| Formula | Case | Method | Remark | Nuclear quadrupole coupling constant C_Q of ¹⁷O [MHz] |
|---|---|---|---|---|
| a-InGaZnO4 cooled at a rate of 3 × 10¹² K/s | O atom (bonded to 1 Ga and 2 Zn; 3.39 Å from the defect) at interstitial H (charge +1; as a hydroxyl; nearest metals Ga at 2.3 Å, Zn at 2.4 Å, Zn at 2.5 Å, Ga at 2.6 Å and Zn at 3.2 Å) | HSE06 on r2SCAN geometries | such values missed their lab check; a learned potential made the glass | 3.90 |